Computed values

D023 Pd3Mn by r2SCAN -> ΔHf -0.37 eV/atom
BaSrLaAlO5 in Fmmm by HSE06 -> ΔHf -3.13 eV/atom
Sr10Ni5O19 in Immm by r2SCAN -> ΔHf -2.25 eV/atom
Cu4Al3 in Cmcm by r2SCAN -> ΔHf -0.23 eV/atom
SrBa2Na6Te6 in R-3 by r2SCAN+rVV10 -> ΔHf -1.49 eV/atom
ThGeS4 in I41/a by r2SCAN+rVV10 -> ΔHf -1.27 eV/atom
AlTi4C2Cl in P63/mmc by r2SCAN -> ΔHf -0.95 eV/atom
AlTa2Ti2C3 in P63mc by r2SCAN -> ΔHf -0.82 eV/atom
ZnNi4Y in P6222 by r2SCAN -> ΔHf -0.35 eV/atom
Pd2PtAl6 in P-3m1 by r2SCAN -> ΔHf -0.74 eV/atom
Pd5ScSi in P4/mmm by r2SCAN -> ΔHf -0.84 eV/atom
Fe3(BO3)2 in Pnnm by HSE06 -> ΔHf -2.02 eV/atom
Mg2SrP2 in P-3m1 by r2SCANh -> ΔHf -1.17 eV/atom
CsLa3Ni8Ge8 in P4/mmm by r2SCAN -> ΔHf -0.55 eV/atom
GaRb2O2F in Pna21 by r2SCAN -> ΔHf -2.17 eV/atom
Ni15La48C in Cm, NM calculation by r2SCAN -> ΔHf -0.15 eV/atom
ZrAs2O5 in C2/c by r2SCAN -> ΔHf -2.15 eV/atom
Li2BaO2 in P4/mbm by HSE06 -> ΔHf -2.05 eV/atom
V2ThSiCP in P4/mmm by r2SCAN -> ΔHf -0.81 eV/atom
Sc2Fe3Co in R-3m by r2SCAN -> ΔHf -0.25 eV/atom
Sb2Se3 in P21/m by r2SCAN+rVV10 -> ΔHf -0.27 eV/atom [experiment: Sb2Se3 (Pnma): formation enthalpy -128.7 kJ/mol (298.15 K)]
B3As2P in Cc by HSE06+D3 -> ΔHf -0.27 eV/atom
Al3KAs2S2 in I-4m2 by r2SCAN+rVV10 -> ΔHf -1.00 eV/atom
Ta2HfGe in P42/n by r2SCAN+rVV10 -> ΔHf -0.42 eV/atom
Re3WON7H4 in Pmc21 by r2SCAN+rVV10 -> ΔHf -0.51 eV/atom
Ti2CaO5 in Pmmn by HSE06 -> ΔHf -3.25 eV/atom
AuNbTa in P4/nmm by PBEsol -> ΔHf -0.13 eV/atom
Sn4Te3Se in Pm-3m by r2SCAN+rVV10 -> ΔHf -0.30 eV/atom
Li12O4ICl3 in Im-3m by r2SCAN -> ΔHf -1.89 eV/atom
Ga15In16Si2P31 in Pm by r2SCANh -> ΔHf -0.41 eV/atom
AlGaAc2O6 in P4/mmm by r2SCAN -> ΔHf -3.28 eV/atom
Cu3Ge2Ta2O12 in Pn-3 by r2SCAN+U -> ΔHf -2.02 eV/atom